## intermetallic Mn2Fe2PtNi3 in I4mm
LDA results
total magnetic moment per atom: 1.14 Bohr magnetons per atom